First-principles data

Calculations on BN (P-6m2, No. 187) (carriers: holes) with a model fitted to full electron-phonon transport (PBEsol, on bands fitted to HSE06's) yield a peak directionally averaged thermoelectric power factor for holes, predicted by a model fit to full matrix elements of 230 μW/(cm K²).
Calculations on Ag2GaAlO4 (P-3m1, No. 164) with a model fitted to full electron-phonon transport (PBEsol, on bands fitted to HSE06's) yield a peak directionally averaged thermoelectric power factor for holes, predicted by a model fit to full matrix elements of 26 μW/(cm K²).
With a model fitted to full electron-phonon transport (PBEsol, on bands fitted to HSE06's, with spin-orbit coupling), we obtain for LiNbRhIn (F-43m, No. 216) (carriers: holes) a peak directionally averaged thermoelectric power factor for holes, predicted by a model fit to full matrix elements of 64 μW/(cm K²).
With a model fitted to full electron-phonon transport (PBEsol, on bands fitted to HSE06's, with spin-orbit coupling), we obtain for GaSiAsSe (R3m) (carriers: holes) a peak directionally averaged thermoelectric power factor for holes, predicted by a model fit to full matrix elements of 13 μW/(cm K²).
Calculations on LiNbTcBi (F-43m, No. 216) (carriers: holes) with a model fitted to full electron-phonon transport (PBEsol, on bands fitted to HSE06's, with spin-orbit coupling) yield a peak directionally averaged thermoelectric power factor for holes, predicted by a model fit to full matrix elements of 46 μW/(cm K²).
With a model fitted to full electron-phonon transport (PBEsol, on bands fitted to HSE06's, with spin-orbit coupling), we obtain for BAs (P63mc, No. 186) (carriers: holes) a peak directionally averaged thermoelectric power factor for holes, predicted by a model fit to full matrix elements of 78 μW/(cm K²).
Calculations on BeSiSb2 (Pna21) with a model fitted to full electron-phonon transport (PBEsol, on bands fitted to HSE06's, with spin-orbit coupling) yield a peak directionally averaged thermoelectric power factor for holes, predicted by a model fit to full matrix elements of 46 μW/(cm K²).
With a model fitted to full electron-phonon transport (PBEsol, on bands fitted to HSE06's, with spin-orbit coupling), we obtain for ordered In0.2Al0.8Sb (I-4, No. 82) (carriers: holes) a peak directionally averaged thermoelectric power factor for holes, predicted by a model fit to full matrix elements of 25 μW/(cm K²).
With a model fitted to full electron-phonon transport (PBEsol, on bands fitted to HSE06's), we obtain for WSe2 (R3m) (carriers: holes) a peak directionally averaged thermoelectric power factor for holes, predicted by a model fit to full matrix elements of 30 μW/(cm K²).
With a model fitted to full electron-phonon transport (PBEsol, on bands fitted to HSE06's, with spin-orbit coupling), we obtain for LuAuSi (F-43m) (carriers: holes) a peak directionally averaged thermoelectric power factor for holes, predicted by a model fit to full matrix elements of 56 μW/(cm K²).
Calculations on SiP (P63/mmc, No. 194) (carriers: holes) with a model fitted to full electron-phonon transport (PBEsol, on bands fitted to HSE06's) yield a peak directionally averaged thermoelectric power factor for holes, predicted by a model fit to full matrix elements of 15 μW/(cm K²).
With a model fitted to full electron-phonon transport (PBEsol, on bands fitted to HSE06's, with spin-orbit coupling), we obtain for CaAl2Si2-type BaMg2As2 (P-3m1) (carriers: holes) a peak directionally averaged thermoelectric power factor for holes, predicted by a model fit to full matrix elements of 8.3 μW/(cm K²).
Calculations on MgBe4Te4S (P3m1) (carriers: holes) with a model fitted to full electron-phonon transport (PBEsol, on bands fitted to HSE06's, with spin-orbit coupling) yield a peak directionally averaged thermoelectric power factor for holes, predicted by a model fit to full matrix elements of 9.6 μW/(cm K²).